Simulation summary

Compound; Symmetry; Method; B_0 [GPa]
Cs3CuCl5; Ibam; r²SCAN+rVV10; 15